{"compound": "TeS7", "space_group": "P2_12_12_1", "system": "light: 450, lifetime: 1, gap: HSE06, bands: semilocal", "method": "AMSET (on r²SCAN's bands)", "electron drift mobility in the PV cell [cm²/(V s)]": 30.2, "μh in the photovoltaic cell [cm²/(V s)]": 14.8}